1. WSb2S (C2/m): vdW-DF3-opt1 mean density of states in a window of roughly ±0.2 eV centred on E_F 0.166 states/eV per atom
2. (11-20) Nb2VWC3 surface (R3m), 4.6 Å film: HSE06 mean density of states in a window of roughly ±0.2 eV centred on E_F 0.472 states/eV per atom
3. (100) Ir3CuZn4 surface (I4/mmm), 6.3 Å film: SG4 (remark: doubtful) mean density of states in a window of roughly ±0.2 eV centred on E_F 0.563 states/eV per atom
4. (111) Ti3In surface (Pm-3m), 7.1 Å film: PBEsol mean density of states in a window of roughly ±0.2 eV centred on E_F 2.089 states/eV per atom
5. (11-20) FeCo3Pd2 surface (P3m1), 3.9 Å film: HSEsol mean density of states in a window of roughly ±0.2 eV centred on E_F 0.211 states/eV per atom, maximum spin magnetic moment on a single atom 3.336 μB
6. USi3 (Pm-3m), (111) surface, 11.5 Å film: PBEsol mean density of states in a window of roughly ±0.2 eV centred on E_F 1.085 states/eV per atom
7. (100) TiNi2Cu surface (Pmmn), 8.3 Å film: r²SCAN+rVV10 mean density of states in a window of roughly ±0.2 eV centred on E_F 0.623 states/eV per atom
8. (110) FeCr2Se4 surface (C2/m), 6.8 Å film: PBEsol (remark: doubtful: the average over energy may be far from the value at the Fermi level itself, and can even change the other way) mean density of states in a window of roughly ±0.2 eV centred on E_F 0.679 states/eV per atom
9. BaZn2InSn, slab cut parallel to the (100) plane, about 9 Å thick (on the ordered crystal's own axes): HSE06 (remark: doubtful) mean density of states in a window of roughly ±0.2 eV centred on E_F 0.317 states/eV per atom
10. (0001) MoPt3Pd3 surface (P63/m), 4.5 Å film: vdW-DF-cx mean density of states in a window of roughly ±0.2 eV centred on E_F 1.240 states/eV per atom
11. VMo4Si3 (I4/mcm), (101) surface, 10.7 Å film: PBEsol mean density of states in a window of roughly ±0.2 eV centred on E_F 0.847 states/eV per atom
12. (100) Y4CS3 surface (I4/mmm), 13.4 Å film: r²SCAN+D3(BJ) mean density of states in a window of roughly ±0.2 eV centred on E_F 0.344 states/eV per atom